Within hybrid DFT (HSE06), orthorhombic Cu2GeSe2Te (Imm2, No. 44) (remark: doubtful: it includes the strain energy of another functional's geometry) is found to have a formation energy of -0.30 eV/atom.
Within hybrid DFT (HSE06), tetragonal Ta3Nb2Au intermetallic (P4/mmm, No. 123) is found to have a formation energy of -0.04 eV/atom.